First-principles data

1. o-Hf0.5Zr0.5O2(100) on a-SiO2, Hf atom (bonded to 7 O at 2.06 to 2.46 Å; 2.0 Å from the defect's centre; 1.4 Å into the orthorhombic Hf0.5Zr0.5O2 from the interface) at an O vacancy (charge +2; 0.3 Å into the orthorhombic Hf0.5Zr0.5O2 from the interface) in a stack: r2SCAN ΔSCF on HSE06 geometries (remark: atoms' shifts narrowly missed their lab check; one small model of the interface; the alloy is an ordered stand-in; includes a wider rearrangement of the stack; atoms move off their sites; the defect has rebonded away from its first site; the frozen core made Hf's shifts 21% too large in test molecules) core-level Hf 4f binding-energy shift (relative to the mean line inside the orthorhombic Hf0.5Zr0.5O2 without the defect) 0.82 eV
2. acid dissociation [MoO3F(H2O)2]⁻ ⇌ [MoO3F(OH)(H2O)]²⁻ + H⁺ in aqueous solution: PBE0-D3(BJ)/SMD//B3LYP-D4 with 12 explicit outer waters (remark: the same calculation in ωB97M-V/SMD missed its lab check; the method's mean absolute error on like measurements is 2.2 log units) pK_a at 25 °C 7.6
3. α-cristobalite SiO2(101) with 4.9 single silanols per nm², band of the antisymmetric C-H stretch of CH3 bonded to O (6 modes per cell) at the reacting site after the step O-H* + Hf(OMe)4 → O-Hf(OMe)3* + MeOH, 1.6 nm² cell: r2SCAN+rVV10 (remark: not checked against measurements; the product may have lower forms) IR intensity per cell with the field normal to the surface 38 km/mol
4. gaseous Ga(NMe2)3: r2SCAN+rVV10 energy of dimerization per dimer, negative for a bound dimer -1.72 eV
5. MoCl4(ads) on Si-terminated MoSi2(112), tetragonal phase: rev-vdW-DF2 shortest interfacial Mo–Si bond, adsorbate Mo to surface Si 2.43 angstrom, shortest molybdenum-molybdenum bond from adsorbate to surface 3.08 angstrom, shortest interfacial Cl–Si bond, adsorbate Cl to surface Si 2.23 angstrom, longest intra-adsorbate Mo-Cl bond length 2.62 angstrom
6. tetragonal (P42/nmc) HfO2 with Nd on 18.8% of the cation sites and compensating vacancies on 4.69% of the O sites, stress-free, one quasi-random Hf26Nd6O61 cell: r2SCAN+rVV10 (remark: the tetragonal cell is distorted, and is tetragonal only on average; nearer to cubic than to tetragonal) calculated density 9.783 g/cc, effective polar optical phonon frequency 244 cm^-1
7. H interstitial in amorphous In-Ga-Zn-O (In:Ga:Zn = 1:1:2), 0 charge state, H–Zn and H–In bond lengths 1.67 and 2.19 Å, shortest H···O distance 2.17 Å: r²SCAN (remark: a learned potential made the glass) net atomic charge of H from Bader analysis -0.20 e
8. HCOOH adsorbed on Mo(110) precovered with 6.2 O per nm², 1.12 nm² cell: rev-vdW-DF2 (remark: this method missed its lab check on clean surfaces; the layer rearranges into a higher form than its reference, and a lower one may exist) E_ads (negative if bound) -1.21 eV, adsorption energy relative to that on the clean surface (positive = destabilized) 0.48 eV